amorphous Ga-Zn oxide (Ga:Zn = 1:1), O atom (of a hydroxyl; neighbours Zn at 2.01 Å (which has 3 O), Ga at 2.03 Å (4 O), Zn at 2.07 Å (4 O); H at 1.015 Å; 1.01 Å from the defect) at interstitial H (charge -1; as a hydroxyl; nearest metals Zn at 2.4 Å, Zn at 2.5 Å, Ga at 2.6 Å, Zn at 2.7 Å and Ga at 2.9 Å); LAK on r²SCAN geometries (remark: such values missed their lab check; a learned potential made the glass; metals trap two of the electrons); quadrupole coupling C_Q of ¹⁷O -3.99 MHz; field-gradient asymmetry η 0.28
cleavage of the Si–O bond by aqueous OH⁻ in the Si(OH)2F-OSiH3 cluster model of SiO2, 6 additional explicit H₂O, etchant at 1 mol L⁻¹, associative reaction path; PBE0-D3(BJ)/SMD//B3LYP-D4 (remark: this method missed its lab check); Gibbs energy of the reactant complex relative to the separated reactants (25 °C) -35.4 kJ/mol; Gibbs energy of the first transition state relative to the separated reactants (Si-O forms, 25 °C) 18.3 kJ/mol; Gibbs energy of the first intermediate relative to the separated reactants (adduct, 25 °C) 15.8 kJ/mol; Gibbs energy of the second intermediate relative to the separated reactants (adduct, 25 °C) 23.8 kJ/mol; Gibbs energy of the third intermediate relative to the separated reactants (adduct, 25 °C) -25.3 kJ/mol; Gibbs energy of the fourth transition state relative to the separated reactants (Si-O breaks, 25 °C) 12.3 kJ/mol